{"compound": "Ru2Pt3Ag3", "space_group": "Pmm2", "method": "DFT (r2SCAN)", "density of states within about 0.2 eV of the Fermi level [states/eV per atom]": 0.689, "spin polarisation near the Fermi level [%]": -25.26, "largest spin moment on one atom [μB]": 2.038}
{"compound": "Sc4SbTe4", "space_group": "C2/m", "system": "+1% uniaxial deformation along [001]", "method": "r2SCAN+SOC", "density of states within about 0.2 eV of the Fermi level [states/eV per atom]": 0.328}
{"compound": "Ba2IrCuCd4", "space_group": "Amm2", "method": "DFT-PBEsol", "density of states within about 0.2 eV of the Fermi level [states/eV per atom]": 0.513}
{"compound": "Li3YBi2", "space_group": "P-3m1", "method": "DFT (r2SCAN)", "density of states within about 0.2 eV of the Fermi level [states/eV per atom]": 0.037}
{"compound": "PdPt2AgO6", "space_group": "Cmmm", "system": "+2.4% biaxial strain in the (001) plane", "method": "DFT-PBEsol", "density of states within about 0.2 eV of the Fermi level [states/eV per atom]": 0.386, "energy relative to the unstrained cell [meV/atom]": 13.25, "mean in-plane stress, positive in tension [GPa]": 7.751}
{"compound": "LiYbAg2P2", "space_group": "P-3m1", "method": "DFT-PBEsol", "density of states within about 0.2 eV of the Fermi level [states/eV per atom]": 1.042, "shear modulus (Hill average) [GPa]": 35.39, "Young's modulus (Hill average) [GPa]": 92.83, "elastic constant C11 [GPa]": 166.2, "elastic constant C12 [GPa]": 67.15, "elastic constant C13 [GPa]": 43.58}
{"compound": "TaAgCu4", "space_group": "F-43m", "method": "DFT-PBEsol", "density of states within about 0.2 eV of the Fermi level [states/eV per atom]": 0.256, "shear modulus (Hill average) [GPa]": 87.49, "Young's modulus (Hill average) [GPa]": 226.9, "elastic constant C11 [GPa]": 283.6, "elastic constant C12 [GPa]": 137.2, "elastic constant C44 [GPa]": 98.54}
{"compound": "Hf2SnS4Te2", "space_group": "P3m1", "system": "(0001) in-plane biaxial strain of -2.4%, no out-of-plane cell relaxation", "method": "rev-vdW-DF2", "density of states within about 0.2 eV of the Fermi level [states/eV per atom]": 0.380, "energy relative to the unstrained cell [meV/atom]": 11.38, "mean in-plane stress, positive in tension [GPa]": -2.622}
{"compound": "TiGe", "space_group": "Cmmm", "method": "DFT (LDA)", "density of states within about 0.2 eV of the Fermi level [states/eV per atom]": 0.589, "mean Fermi velocity [10⁵ m/s]": 3.457}
{"compound": "V4Si2CN", "space_group": "P-3m1", "method": "r2SCAN+D3(BJ)-ATM", "density of states within about 0.2 eV of the Fermi level [states/eV per atom]": 0.669}
{"compound": "HfV2C2", "space_group": "Immm", "method": "LAK", "density of states within about 0.2 eV of the Fermi level [states/eV per atom]": 0.333}
{"compound": "Co2SiGe", "space_group": "P2_1", "system": "constrained to the Ru2SiGe lattice", "method": "AM05", "density of states within about 0.2 eV of the Fermi level [states/eV per atom]": 0.630}
{"compound": "TaMnIrNi", "space_group": "Pmmm", "system": "on the lattice of VMnIrNi", "method": "DFT (r2SCAN)", "density of states within about 0.2 eV of the Fermi level [states/eV per atom]": 0.492, "mean Fermi velocity [10⁵ m/s]": 4.483, "spin polarisation near the Fermi level [%]": -61.53, "largest spin moment on one atom [μB]": 2.923}
{"compound": "Ge2Sn3C3", "space_group": "Pm", "system": "-0.75% uniaxial deformation along [100]", "method": "hybrid DFT (HSE06)", "density of states within about 0.2 eV of the Fermi level [states/eV per atom]": 0.019}
{"compound": "GaB4P5", "space_group": "R3m", "method": "AM05", "density of states within about 0.2 eV of the Fermi level [states/eV per atom]": 0.086}
{"compound": "zinc diphosphide", "space_group": "R3m", "system": "biaxially strained by -1% in the (11-20) plane", "method": "DFT (LDA)", "density of states within about 0.2 eV of the Fermi level [states/eV per atom]": 0.317, "mean Fermi velocity [10⁵ m/s]": 9.505, "energy relative to the unstrained cell [meV/atom]": 1.758, "mean in-plane stress, positive in tension [GPa]": -1.912}
{"compound": "WAs", "space_group": "Pnma", "method": "DFT (r2SCAN)", "density of states within about 0.2 eV of the Fermi level [states/eV per atom]": 0.412}
{"compound": "MoSn2S4Se2", "space_group": "C2/m", "system": "biaxially strained by +2% in the (001) plane", "method": "OFR2", "density of states within about 0.2 eV of the Fermi level [states/eV per atom]": 0.346, "spin polarisation near the Fermi level [%]": 61.19, "largest spin moment on one atom [μB]": 1.525}
{"compound": "Ir2PtNi", "space_group": "I-4m2", "method": "MS-PBEl", "remark": "doubtful: the average over energy may be far from the value at the Fermi level itself, and can even change the other way", "density of states within about 0.2 eV of the Fermi level [states/eV per atom]": 1.146}
{"compound": "CaCoNiPb2", "space_group": "P4_2/mmc", "method": "DFT (r2SCAN)", "density of states within about 0.2 eV of the Fermi level [states/eV per atom]": 0.568, "spin polarisation near the Fermi level [%]": -9.44, "largest spin moment on one atom [μB]": 1.667}
{"compound": "Sc5AlTe4", "space_group": "I4/m", "system": "under 0.5 GPa pressure", "method": "DFT-PBEsol", "density of states within about 0.2 eV of the Fermi level [states/eV per atom]": 0.495}
{"compound": "AuPd3", "space_group": "Cmmm", "system": "under 3 GPa pressure", "method": "MS2", "density of states within about 0.2 eV of the Fermi level [states/eV per atom]": 1.423, "mean Fermi velocity [10⁵ m/s]": 2.823}
{"compound": "Nd2MnReGa2", "space_group": "P-4m2", "method": "DFT-PBEsol", "density of states within about 0.2 eV of the Fermi level [states/eV per atom]": 2.217, "spin polarisation near the Fermi level [%]": 61.70, "largest spin moment on one atom [μB]": 2.998}
{"compound": "Ta3MoW2C3", "space_group": "P3m1", "method": "DFT (LDA)", "density of states within about 0.2 eV of the Fermi level [states/eV per atom]": 0.333}
{"compound": "Fe3TlGe2", "space_group": "P6/mmm", "method": "DFT-PBEsol", "remark": "not the ground state", "density of states within about 0.2 eV of the Fermi level [states/eV per atom]": 0.745, "spin polarisation near the Fermi level [%]": -51.49, "largest spin moment on one atom [μB]": 1.504, "magnetocrystalline anisotropy per volume (positive for an easy axis) [MJ/m³]": -1.910}
{"compound": "CrIr3", "space_group": "Pm-3m", "system": "+1.5% uniaxial deformation along [111]", "method": "DFT (r2SCAN)", "density of states within about 0.2 eV of the Fermi level [states/eV per atom]": 0.675, "mean Fermi velocity [10⁵ m/s]": 5.982, "spin polarisation near the Fermi level [%]": 40.80, "largest spin moment on one atom [μB]": 2.430, "energy relative to the unstrained cell [meV/atom]": 5.905, "uniaxial stress, positive in tension [GPa]": 8.940}
{"compound": "Sr2IrCoSi2", "space_group": "P-4m2", "method": "DFT (LDA)", "density of states within about 0.2 eV of the Fermi level [states/eV per atom]": 0.525}
{"compound": "Rh2Pd2SbAs", "space_group": "P4mm", "system": "-1% uniaxial deformation along [110]", "method": "MS-B86bl", "density of states within about 0.2 eV of the Fermi level [states/eV per atom]": 0.156}
{"compound": "WMoRuNi", "space_group": "Pmm2", "method": "DFT-PBEsol", "density of states within about 0.2 eV of the Fermi level [states/eV per atom]": 0.943, "mean Fermi velocity [10⁵ m/s]": 3.488}
{"compound": "IrCo3", "space_group": "Imm2", "system": "biaxially strained by -1.6% in the (001) plane", "method": "hybrid DFT (HSE06)", "remark": "doubtful: the cells may be in different spin or electronic states, so their differences needn't come from the stated change", "density of states within about 0.2 eV of the Fermi level [states/eV per atom]": 0.447, "spin polarisation near the Fermi level [%]": -34.61, "largest spin moment on one atom [μB]": 2.087}
{"compound": "theta-Al2Cu", "system": "biaxially strained by -2.4% in the (100) plane", "method": "hybrid DFT (HSE06)", "density of states within about 0.2 eV of the Fermi level [states/eV per atom]": 0.284, "mean in-plane stress, positive in tension [GPa]": -6.047}
{"compound": "PrMo2Si2C", "space_group": "P4/mmm", "system": "-2.25% biaxial strain in the (001) plane, other dimensions held", "method": "vdW-DF3-opt1", "density of states within about 0.2 eV of the Fermi level [states/eV per atom]": 0.512, "energy relative to the unstrained cell [meV/atom]": 26.48, "mean in-plane stress, positive in tension [GPa]": -12.34}